First-principles data

At the DFT-HSE06 level, beryllium incorporated on the gallium sublattice neighboring a gallium monovacancy in β-Ga2O3 (charge -1, spin 1/2, on the Ga site with 4 O at a mean 1.84 Å and the Ga site with 6 O at a mean 2.00 Å, about C1 symmetry, nucleus: Be with 3 O at 1.54 to 1.61 Å, part of the defect, 4.51 Å from the atom with the most spin) (remark: this charge is never the stable one; the ground state is unsure) shows a principal ⁹Be hyperfine value (smallest in size) of 0.21 MHz, a principal ⁹Be hyperfine value (middle in size) of 0.21 MHz and a principal ⁹Be hyperfine value (largest in size) of -0.36 MHz. According to DFT-PBEsol, the band of the O-H stretch of OH bonded to Hf and Si (one mode per cell) at the reacting site before the step Hf-O-H* + InMe3 → Hf-O-InMe2* + CH4 (earlier: HfCl4 binds at O-H and loses Cl as HCl, then H2O replaces the grafted group's Cl with OH, releasing HCl (three times)) on (101) surface of α-cristobalite SiO2 with 4.9 Q³ silanols/nm² (lateral cell size 1.6 nm²) (remark: not checked against measurements; rough, from few k-points) has an infrared intensity (per cell, summed over both in-plane directions) of 170 km/mol. At the harmonic transition-state theory on rev-vdW-DF2 level, Ni(tmeda)Cl2* + Al(C2H5)2* → Ni(tmeda)Cl* + Al(C2H5)2Cl* on the Al-terminated Ni2Al3(10-11) surface (tmeda: tetramethylethylenediamine) (remark: this method missed its lab check on barriers) shows a log10 of the forward rate constant in s⁻¹ (200 °C, per site at unit coverages) of 5.1, a log10 of the forward rate constant in s⁻¹ (300 °C, per site at unit coverages) of 6.3, a log10 of the forward rate constant in s⁻¹ (400 °C, per site at unit coverages) of 7.1 and a log10 of the backward rate constant in s⁻¹ (300 °C, per site at unit coverages) of 1.9. According to DFT-r2SCAN, an O atom (bonded to 1 Ga and 3 Zn; 2.73 Å from the defect) at interstitial H (charge +1; as a hydroxyl; nearest metals Ga at 2.4 Å, Zn at 2.5 Å, Zn at 2.6 Å, Zn at 2.8 Å and Ga at 2.9 Å) in a-Ga-Zn-O (cation ratio Ga:Zn = 1:2) (remark: such values missed their lab check; a learned potential made the glass; includes a lasting rearrangement of the glass) has a quadrupole coupling C_Q of ¹⁷O of -3.23 MHz and a field-gradient asymmetry η of 0.79. At the DFT-HSE06 level, antisite indium on the phosphorus sublattice in InP (charge +3, spin 1/2, about Cs symmetry, nucleus: In with 4 P at 2.54 to 2.57 Å, 6.52 Å from the atom with the most spin, mean of 2 alike) (remark: this charge is never the stable one) shows a net spin on the atom (in its Voronoi cell) of 0.008 electrons, a net s spin on the atom (in its PAW sphere) of 0.001 electrons, a net p spin on the atom (in its PAW sphere) of 0.006 electrons and a net d spin on the atom (in its PAW sphere) of 0.003 electrons. According to DFT-HSE06, lithium incorporated on the magnesium sublattice neighboring an oxygen monovacancy in MgO (charge 0, spin 1/2, about C4v symmetry, nucleus: Mg with 5 O at 2.04 to 2.12 Å, 3.12 Å from the atom with the most spin, mean of 4 alike) has a quadrupole coupling eQVzz/h of ²⁵Mg of 6.74 MHz, a field-gradient asymmetry η of 0.22, a net spin on the atom (in its Voronoi cell) of 0.130 electrons, a net s spin on the atom (in its PAW sphere) of 0.006 electrons, a net p spin on the atom (in its PAW sphere) of 0.007 electrons and a net d spin on the atom (in its PAW sphere) of 0.003 electrons. According to DFT-HSE06, nickel incorporated on the titanium sublattice in rutile (TiO2) (charge -2, spin 1, about D2h symmetry, nucleus: Ti with 6 O at 1.87 to 2.00 Å, 3.54 Å from the atom with the most spin, mean of 4 alike) (remark: hardly checked against measurements for such a metal) has a principal ⁴⁷Ti hyperfine value (smallest in size) of 0.03 MHz, a principal ⁴⁷Ti hyperfine value (middle in size) of 0.27 MHz, a principal ⁴⁷Ti hyperfine value (largest in size) of 0.58 MHz and a core-polarization part of the isotropic ⁴⁷Ti hyperfine coupling of 0.26 MHz. At the DFT-HSE06 level, palladium at a substitutional site in C (space group Fd-3m) (q = 0, S = 1, approx. C3v) shows a net spin on all the C atoms of 1.50 electrons and a net spin on all the Pd atoms of 0.50 electrons. According to r2SCAN+rVV10, a single adatom of Zr at a step of type A (square microfacet) on Ag(111) (remark: this method missed its lab check on metal adatoms; the adatom is metastable, as it's lower once it enters or rearranges the surface; functionals disagree on its spin) has an adsorption energy at the step's foot, from the free atom (negative if bound) of -4.011 eV. At the r2SCAN ΔSCF level, titanium incorporated on the hafnium sublattice neighboring interstitial hydrogen in ordered Hf0.5Zr0.5O2 (space group Pc) (polar orthorhombic phase, Hf and Zr in alternate (001) planes, charge +1, atom: Hf with 7 O at 2.02 to 2.29 Å, 2.7 Å from the defect) (remark: such values missed their lab check, which had only other elements; the frozen core may make Hf's shifts 10 to 20% too large) shows a core-level Hf 4f binding-energy shift (relative to the perfect crystal) of 0.21 eV, an initial-state part of the Hf 4f shift (relative to the perfect crystal) of 0.20 eV and a final-state (screening) part of the Hf 4f shift (relative to the perfect crystal) of 0.01 eV. According to collision-limit rate theory on PBE0-D3(BJ)//ωB97X-D3(BJ), the gas-phase conversion of RuClF(CO)3 to RuF2(CO)3 via protonolysis by HF with release of HCl (remark: the same calculation in ωB97M-V missed its lab check on rates; no saddle was found, and the real rate may be far lower) has a log10 of an upper bound on the rate constant in cm³ molecule⁻¹ s⁻¹ (100 °C, high-pressure limit) of -17.5, a log10 of an upper bound on the rate constant in cm³ molecule⁻¹ s⁻¹ (200 °C, high-pressure limit) of -15.8, a log10 of an upper bound on the rate constant in cm³ molecule⁻¹ s⁻¹ (300 °C, high-pressure limit) of -14.6 and a log10 of an upper bound on the rate constant in cm³ molecule⁻¹ s⁻¹ (400 °C, high-pressure limit) of -13.8. According to HISS, interstitially incorporated H in amorphous In–Ga–Sn–Zn–O (atomic ratio In:Ga:Sn:Zn = 2:1:1:2) (averaged across samples) (remark: a learned potential made the glass; not checked against measurements) has a transition level below conduction band (+1/-1, between each charge's most stable site, counting only the hydride at -1) of -0.73 eV.